First-principles data

formula, space group, case, theory, result, lab value
NbTaO5, Imma, -, HSEsol, theoretical band gap E_g 3.07 eV, -
Ga2B2N3As, Pmm2, under an applied pressure of 2 GPa, r2SCAN+rVV10, volume 13.4 Å3/atom, -
TiBaO3, C222_1, under uniaxial strain of +1.5% in the [001] direction, PBE, first-shell O bond distance (max.) 2.009 Å; mean lateral strain ε_lat -0.222 %, -
Cu2In, P-3m1, -, PBEsol, heat of formation 0.24 eV per atom, "Cu2In (η, P63/mmc): formation enthalpy -24 kJ/mol"
rhombohedral B4C, -, -, LAK, heat of formation -0.08 eV per atom, formation enthalpy -71.58 kJ/mol (298 K)
CdSnSe2, -, "two-dimensional (2D) nanosheet, uniaxially strained by +1.5% along a shortest lattice vector", WC, theoretical lowest direct bandgap 1.601 eV, -
ordered ZrGe0.5Si0.5O4, P3, under uniaxial strain of +1.5% in the [11-20] direction, HSE06@PBE, theoretical band gap E_g 6.30 eV, -
ordered Cd0.25Zn0.75Se0.5Te0.5, Pm, under biaxial strain of +1.2% in the (001) plane, Stillinger-Weber (force field), elastic strain energy 2.670 meV atom⁻¹; ⟨σ_∥⟩ (tension positive) 1.308 GPa, -
ZnSn3O4, Pmm2, "Pmm2 site ordering, fraction of unlike pairs = 35%", r2SCAN+D3(BJ)-ATM, volume 17.2 Å3/atom, -
VWO5, Pmn21, -, r2SCAN, magnetic moment 0.14 μB per atom, -
VLiK2S4, Fddd, -, r2SCAN+rVV10, theoretical lowest direct bandgap 1.782 eV, -
VTi2CN2, C2/m, ordered C2/m structure, GFN1-xTB (tight binding), volume 8.7 Å3/atom, -
Ge3Si11, Imm2, under an applied pressure of 3 GPa, GFN1-xTB (tight binding), volume 21.7 Å3/atom, -
MgSiPAs, R3m, under biaxial strain of -3% in the (0001) plane, LAK, volume 21.8 Å3/atom, -
ordered GaSe0.5S0.5, R3m, under an applied pressure of 6 GPa, HSE06@PBE, theoretical band gap E_g 1.40 eV, -
CoMo3, Pm-3n, cell parameters taken from Mo3Ir, PBEsol, magnetic moment 0.41 μB per atom, -